Calculated properties

crystal, space group, system, method, formation energy E_f [eV]
Zn2NbMg, "P4/mmm, no. 123", "neutral vacant zinc site, 32-atom cell, from the pure elements", optPBE-vdW, 1.3